Task: estimate the PBE result for a sheet of VMo2ReS8.
Answer: electron affinity 4.38 eV

Task: estimate the MACE-MPA-0 (machine-learned potential) result for InScYN₃ [P2/m].
Answer: volume 13.2 Å³ per atom

Q: What does LDA give for ZrHfS₄ [C2/m] (remark: doubtful: it includes the strain energy of another functional's geometry)?
A: The formation energy is -1.70 eV per atom.

Q: What does optB86b-vdW give for Cr₂Ti₃N₅ [C2/m]?
A: The magnetic moment is 0.37 μB per atom.

Q: What does SevenNet-l3i5 (machine-learned potential) give for the Ga_Ge defect in Sn₂GeSiO₈ [Cmmm] (1 in 4)?
A: The substitution energy is -0.06 eV.

Q: What does rSCAN give for TiH [Fm3̄m]?
A: The density of states within about 0.4 eV of the Fermi level is 0.763 states/eV per atom.

Task: estimate the r2SCAN+SOC result for the (112̄0) face of hcp Re [P6₃/mmc] (9.7 Å film) (remark: doubtful: it includes the strain energy of another functional's geometry).
Answer: surface energy 3.26 J/m²

Q: What does PET-OMat-S (machine-learned potential) give for MoFeSi₂ [P2₁]?
A: The volume is 12.9 Å³ per atom.

Q: What does r2SCAN+rVV10 give for the Nᵢ (q = 0) defect in BN [P6̄m2] (36-atom cell)?
A: The net spin moment of the cell is 1 μB and the largest spin moment on one atom is 0.144 μB.

Q: What does MACE-MPA-0 (machine-learned potential) give for Hg₃Li [P6₃/mmc]?
A: The volume is 22.5 Å³ per atom.

In the lab, GeO2 (P42/mnm) shows a = 4.395, c = 2.859 Å (rutile) and a density of 6.24 g/cm³ (tetragonal).
Q: What does PBE give for tetragonal GeO₂?
A: The lattice constant a is 4.488 Å, the lattice constant c is 2.911 Å, the density is 5.928 g/cm³, the mean distance to the nearest neighbour is 1.903 Å and the shortest distance between two atoms is 1.903 Å.

Task: estimate the HSE06 result for the (110) face of ReSTe [F4̄3m] (8.8 Å film) (remark: doubtful: the k-mesh, or the interpolation on it, may be too coarse).
Answer: calculated band gap 0.00 eV